First-principles data

an isolated pair of neutral Mg and Si atoms, lowest electronic state found, spin-unrestricted by scalar-relativistic LDA (remark: unlike r2SCAN's) → net number of unpaired electrons at 0.15 Å 0.00
isolated system of one neutral phosphorus atom and one neutral calcium atom, lowest electronic state found, spin-unrestricted by scalar-relativistic r2SCAN → net number of unpaired electrons at 1 Å 1, net number of unpaired electrons at 1.1 Å 1, net number of unpaired electrons at 1.2 Å 1, net number of unpaired electrons at 1.3 Å 1, net number of unpaired electrons at 1.4 Å 1, net number of unpaired electrons at 1.5 Å 1
isolated system of one neutral calcium atom and one neutral yttrium atom, lowest electronic state found, spin-unrestricted by scalar-relativistic Hartree-Fock (remark: unlike r2SCAN's) → net number of unpaired electrons at 0.25 Å 5, net number of unpaired electrons at 1.2 Å 5, net number of unpaired electrons at 2.2 Å 1, net number of unpaired electrons at 2.4 Å 1
isolated system of one neutral titanium atom and one neutral copper atom, lowest electronic state found, spin-unrestricted by scalar-relativistic r2SCAN → net number of unpaired electrons at 1.8 Å 3, net number of unpaired electrons at 2 Å 3
an isolated pair of neutral Al and Hf atoms, lowest electronic state found, spin-unrestricted by scalar-relativistic r2SCAN → net number of unpaired electrons at 2 Å 1
isolated system of one neutral germanium atom and one neutral molybdenum atom, lowest electronic state found, spin-unrestricted by scalar-relativistic Hartree-Fock (remark: unlike r2SCAN's) → net number of unpaired electrons at 0.3 Å 0.00, net number of unpaired electrons at 1.1 Å 2
isolated system of one neutral vanadium atom and one neutral yttrium atom, lowest electronic state found, spin-unrestricted by scalar-relativistic r2SCAN → net number of unpaired electrons at 0.6 Å 0.00, net number of unpaired electrons at 0.7 Å 0.00, net number of unpaired electrons at 0.8 Å 0.00, net number of unpaired electrons at 0.9 Å 0.00, net number of unpaired electrons at 1 Å 2, net number of unpaired electrons at 1.1 Å 2
isolated system of one neutral neon atom and one neutral tellurium atom, lowest electronic state found, spin-unrestricted by scalar-relativistic r2SCAN → net number of unpaired electrons at 1.1 Å 0.00, net number of unpaired electrons at 1.2 Å 0.00, net number of unpaired electrons at 1.3 Å 0.00, net number of unpaired electrons at 1.4 Å 0.00, net number of unpaired electrons at 1.5 Å 0.00, net number of unpaired electrons at 1.6 Å 0.00